DFT results

According to DFT-PBEsol, Pb2CaTa3O9 (space group P4/mmm) has a ΔHf of -2.37 eV per atom.
At the DFT-PBE level, tetragonal NbAs (space group I4₁md, No. 109) shows a GH of 86.51 GPa, a Hill-averaged Young's modulus of 220.4 GPa, a C11 of 268.2 GPa, a C12 of 140.7 GPa, a C13 of 110.2 GPa and a C33 of 219.9 GPa.
According to PBE+rVV10L, tetragonal NbTaCu₆Te₈ (space group P-42m, No. 111) has a computed minimum direct band gap of 1.258 eV.
According to DFT-PBEsol, Heusler InCu₂Lu (space group Fm-3m, No. 225) (at 5 GPa) (remark: without LO-TO splitting) has a top zone-centre optical mode of 191 cm^-1.
According to DFT-HSE06, orthorhombic Ti₂ZrPb₃O₉ (space group Cmmm, No. 65) (at 2.5 GPa) has a computed minimum direct band gap of 3.308 eV.
At the PBE+U level, Ge2V3O8 (space group P21/c) shows a magnetic moment of 0.54 μB/atom.
According to DFT-PBE, Mg2Pb (space group Fm-3m) (-1.5% biaxial strain in the (001) plane) (remark: doubtful: the k-mesh, or the interpolation on it, may be too coarse) has an electronic density of states near the Fermi level (within about 0.2 eV) of 0.111 states/eV per atom.
According to DFT-PBE, orthorhombic Co₄CrSi₂ (space group Pnma, No. 62) has a largest local spin magnetic moment μ_spin of 1.900 Bohr magnetons.
According to DFT (LDA), tetragonal Sn₂Ge₃Se₄Te (space group I4mm, No. 107) has a unit cell dimension a of 4.074 Å, a unit-cell parameter c of 29.04 Å, a volumetric mass density of 6.193 g cm⁻³ and an average nearest-neighbor distance of 2.720 Å.
At the DFT-PBE level, monoclinic ordered Ga₀.₆₂₅Al₀.₃₇₅N (space group Cm, No. 8) (+1.2% biaxial strain in the (001) plane) shows a unit cell dimension a of 11.15 Å, a b-axis length of 6.444 Å, a unit-cell parameter c of 5.140 Å, a volumetric mass density of 4.870 g cm⁻³, an average nearest-neighbor distance of 1.934 Å and a shortest bond length from N to its first coordination sphere of 1.907 Å.
At the PBE+U level, cubic MnPt₂O₄ (space group Fd-3m, No. 227) shows a unit cell dimension a of 9.021 Å.
According to SevenNet-0 (machine-learned potential), trigonal WIn₈SSe₆ (space group P3m1, No. 156) (remark: doubtful: it includes the strain energy of another functional's geometry) has a ΔHf of -0.20 eV per atom.